SrLaAgSSe2 (Cmcm)
functional: GGA-PBEsol
polycrystalline shear wave velocity: 2.053 km/s
Debye temperature derived from elastic moduli: 232.6 K